At the HSE06 hybrid DFT level, the HfPtPd2 (001) surface (space group Cmcm) (9.2 Å thick film) shows a D(E) averaged from about 0.2 eV below to about 0.2 eV above EF of 0.246 states/eV per atom.
According to TM, a (001)-oriented film of Ba2LaO3 (about 12 Å thick, orientation given in the ordered crystal's axes, with calcium in place of the outermost barium) has a D(E) averaged from about 0.2 eV below to about 0.2 eV above EF of 0.368 states/eV per atom.
At the vdW-DF3-opt1 level, the Pt3Au (110) surface (space group P4/mmm) (7.9 Å thick film) shows a D(E) averaged from about 0.2 eV below to about 0.2 eV above EF of 1.398 states/eV per atom.
At the HSE06 hybrid DFT level, a (101) film of Sc3Ru2Pt (about 12 Å thick ({310} on the underlying cubic axes), with Co for the outermost Ru) (remark: doubtful: the result may owe much to the strain of another method's geometry) shows a D(E) averaged from about 0.2 eV below to about 0.2 eV above EF of 0.362 states/eV per atom and a near-EF spin polarization of -7.10 %.
According to HSE12s, a (010)-oriented film of MoPt2Si2Ge (about 9 Å thick, orientation given in the ordered crystal's axes, with tin in place of the outermost silicon) has a D(E) averaged from about 0.2 eV below to about 0.2 eV above EF of 0.715 states/eV per atom.
At the HSE06 hybrid DFT level, ZrPd2Cu (space group I4/mmm) shows a D(E) averaged from about 0.2 eV below to about 0.2 eV above EF of 0.334 states/eV per atom and a mean magnitude of the group velocity on the Fermi surface of 6.151 10⁵ m/s.
At the LDA+U level, a nanosheet of copper peroxide (CuO2) (space group R-3m) (layer count 2) shows a D(E) averaged from about 0.2 eV below to about 0.2 eV above EF of 1.162 states/eV per atom.
At the DFT (PBEsol) level, the (110) surface of Ni8P (space group I4/mmm) (10.3 Å film) shows a D(E) averaged from about 0.2 eV below to about 0.2 eV above EF of 1.382 states/eV per atom, a near-EF spin polarization of -45.51 % and a highest spin magnetic moment among all atomic sites of 0.390 Bohr magnetons.